DFT results

When tetragonal Mg3B2N4 (space group P4_2/n, tetragonal) is calculated with r2SCAN, the volume is 13.9 Å3/atom.

When triclinic Na6P4O10·4H2O (space group P-1, triclinic) is calculated with r2SCAN+rVV10, the volume is 11.0 Å3/atom.

When monoclinic InSiPS2 (space group P2_1/m, monoclinic) is calculated with r2SCAN+rVV10, the volume is 23.3 Å3/atom.

We ran optB86b-vdW on monoclinic Be2PdBr6 (space group P2_1/c, monoclinic) and found that its volume is 26.2 Å3/atom.